Computed values

Formula & System & Theory & Remark & Result \\
\hline
the sublimation 1/2 Ga2(C5H10N)2(Me)4(s) → GaC7H16N(g) (C5H10N has SMILES [NH-]C1CCCC1) & molecular crystal, space group P21, hypothetical packing copied from the Al analogue & r²SCAN-D4//rev-vdW-DF2 & the same calculation in rev-vdW-DF2 missed its lab check on differences between like compounds & sublimation energy excluding zero-point and thermal contributions 159.1 kJ/mol; sublimation enthalpy ΔH_sub at 298 K 152.8 kJ/mol \\
solid Nb2Sr(dmae)2(C2H6O)2(OEt)10 (C2H6O has SMILES CCO) & molecular crystal, space group Pbcn, 4 formula units per primitive cell, an ordered model of a disordered crystal & rev-vdW-DF2 & this method missed its lab check on differences between like compounds; this functional's sublimation energies depend on the pseudopotentials & sublimation energy excluding zero-point and thermal contributions 188.6 kJ/mol; heat of sublimation at 298 K (approximated as static energy − 2RT) 183.6 kJ/mol; energy cost of breaking up the lattice into free molecules without geometry relaxation 216.1 kJ/mol; negative of the monomer deformation energy in the crystal (−E_def) -27.5 kJ/mol \\
sublimation of solid CdI2 to gaseous CdI2 & layer lattice, sp. gr. P3m1, primitive-cell Z = 13 & PBE0-D4//rev-vdW-DF2 & the same calculation in rev-vdW-DF2 missed its lab check on differences between like compounds & sublimation energy excluding zero-point and thermal contributions 161.5 kJ/mol; heat of sublimation at 298 K (approximated as static energy − 2RT) 156.5 kJ/mol; DFT-D4 dispersion term in the electronic sublimation energy 88.2 kJ/mol \\
crystalline W(C5H4tBu)2Cl2 & molecular crystal, space group P21, hypothetical packing copied from the Mo analogue & r²SCAN+rVV10//rev-vdW-DF2 & the same calculation in rev-vdW-DF2 missed its lab check on differences between like compounds & sublimation energy excluding zero-point and thermal contributions 151.4 kJ/mol; sublimation enthalpy ΔH_sub at 298 K 146.2 kJ/mol \\